Calculated properties

rhombohedral In2Al3NSb4 (R3m) by DFT (PBEsol) => density 4.946 g/cm³, mean distance to the nearest neighbour 2.498 Å, lattice constant a 4.237 Å, lattice constant c 52.57 Å, mean distance from the Sb site to its 4 nearest neighbours 2.697 Å
monoclinic Nb3Ru3SnGeSi2 (Pm) by r2SCAN meta-GGA => density 8.048 g/cm³, mean distance to the nearest neighbour 2.473 Å, lattice constant a 6.105 Å, lattice constant b 3.746 Å, lattice constant c 7.494 Å, β of the conventional cell 93.16 °
tetragonal Sr3Ta2SnO9 (strontium tantalum tin oxide) (P4/mmm) by DFT (PBE) => density 7.134 g/cm³, mean distance to the nearest neighbour 2.204 Å, lattice constant a 4.082 Å, lattice constant c 12.40 Å, mean distance from the Ta site to its 6 nearest neighbours 2.037 Å
rhombohedral SrCdF4 (strontium cadmium fluoride) (R-3m) by DFT (PBEsol) => density 5.287 g/cm³, mean distance to the nearest neighbour 2.363 Å, lattice constant a 3.952 Å, mean distance from the Cd site to its 8 nearest neighbours 2.372 Å
CuAu-ordered GaAlN2 (P-4m2) by r2SCAN meta-GGA => density 4.745 g/cm³, mean distance to the nearest neighbour 1.906 Å, lattice constant a 3.140 Å, lattice constant c 4.425 Å, shortest distance from Ga to another atom 1.951 Å
cubic potassium germanium iodide by r2SCAN meta-GGA => density 4.043 g/cm³, mean distance to the nearest neighbour 3.178 Å, lattice constant a 5.870 Å, mean distance from the K site to its 12 nearest neighbours 4.151 Å
rhombohedral Pb2SiC2 (R3m) by DFT (PBEsol) => density 8.319 g/cm³, mean distance to the nearest neighbour 2.211 Å, lattice constant a 3.339 Å, lattice constant c 57.87 Å, mean distance from the Pb site to its first shell of neighbours 2.997 Å
hcp scandium (P63/mmc) by DFT (PBEsol) => density 3.158 g/cm³, mean distance to the nearest neighbour 3.168 Å, lattice constant a 3.278 Å, lattice constant c 5.080 Å, mean distance from the Sc site to its 12 nearest neighbours 3.223 Å; vs expt.: density 2.989 g/cm³ (α, 273 K), a = 3.309, c = 5.273 Å (α, hcp)
trigonal Li2HfN2 (lithium hafnium nitride) (P-3m1) by DFT (PBE) => density 7.253 g/cm³, mean distance to the nearest neighbour 2.112 Å, lattice constant a 3.264 Å, lattice constant c 5.468 Å, mean distance from the Hf site to its 6 nearest neighbours 2.240 Å; vs expt.: a = 3.253, c = 5.457 Å (hexagonal)
rhombohedral Al2Ga2PAs3 (R3m) by DFT (PBEsol) => density 4.207 g/cm³, mean distance to the nearest neighbour 2.420 Å, lattice constant a 3.973 Å, lattice constant c 38.90 Å, mean distance from the Al site to its 4 nearest neighbours 2.423 Å
zinc-blende HfC (F-43m), -1.5% uniaxial strain along [001] by DFT (PBEsol) => density 10.04 g/cm³, mean distance to the nearest neighbour 2.171 Å, shortest distance from C to its first shell of neighbours 2.171 Å, longest distance from C to its first shell of neighbours 2.171 Å, mean transverse strain 0.726 %; vs expt.: unstrained HfC (rock salt, Fm-3m): density 12.67 g/cm³ (theoretical density)
B2 MgAu (Pm-3m) by DFT (PBEsol) => density 10.64 g/cm³, mean distance to the nearest neighbour 2.820 Å, lattice constant a 3.257 Å, mean distance from the Au site to its 8 nearest neighbours 2.820 Å; vs expt.: a = 3.266 Å (CsCl type (B2))